At the HISS level, WTe<sub>3</sub>Se<sub>8</sub> in R-3m, rhombohedral (under an applied pressure of 2 GPa) shows an electronic DOS in a window of about ±0.4 eV centered on the Fermi energy of 0.279 states/eV per atom.

According to PET-MAD-S 1.6+D3(BJ) (machine-learned potential), P<sub>2</sub>Se in P2<sub>1</sub>/m, monoclinic ((001) in-plane biaxial strain of +1.5%) has a lowest optical phonon frequency at Γ (imaginary shown as negative) of 76.89 cm-1.

According to GLLB-SC, Sr<sub>3</sub>SeTe<sub>2</sub> in P-3m1, trigonal has a directional harmonic mean hole mass ⟨1/m<sub>h</sub>*⟩⁻¹ of 0.484 m_e.

At the r²SCAN level, SrAgSeCl in P4/nmm, tetragonal (at the lattice parameters of SrAgTeCl) shows an avg. NN distance r<sub>NN</sub> of 2.912 angstrom and a mean bond length between the Se site and its 4 nearest neighbours of 2.846 angstrom.

According to r²SCAN, K<sub>2</sub>GaF<sub>5</sub> in P4/mmm, tetragonal has a heat of formation of -3.04 eV atom⁻¹.

According to HSE, Ag2ScBO4 in I-4 has a theoretical lowest direct bandgap of 2.941 eV.

At the PET-OMat-S (machine-learned potential) level, SrCu<sub>2</sub>Ga<sub>3</sub> in P6/mmm, hexagonal shows a bulk modulus B<sub>0</sub> of 65 GPa.

According to LDA, TaPtCuAl in F-43m, cubic has a heat of formation of -0.40 eV atom⁻¹.

According to r²SCAN, AgSn2 in R-3m has an electronic DOS in a window of about ±0.2 eV centered on the Fermi energy of 0.389 states/eV per atom and a mean Fermi velocity ⟨v<sub>F</sub>⟩ of 10.60 10⁵ m/s.

At the GGA-PBEsol level, BeZnTeS in Pm, monoclinic shows an average electron effective mass of 0.27 m_e.

According to PET-MAD-S 1.6 (machine-learned potential), LaYAuGe in Amm2 has a lowest optical phonon frequency at Γ (imaginary shown as negative) of 54.75 cm-1.

According to PET-MAD-S 1.6+D3(BJ) (machine-learned potential), Bi<sub>4</sub>P<sub>2</sub>S<sub>3</sub> in P-3m1, trigonal has a lowest optical phonon frequency at Γ (imaginary shown as negative) of 19.48 cm-1.